Computed values

DFT-LDA gives CuAuZnGeS4 (space group I-4) (remark: doubtful: the cell and its end members may not have kept one structure) an energy of mixing from Cu2ZnGeS4 and Au2ZnGeS4 in the I-4 structure of 11.07 meV/atom.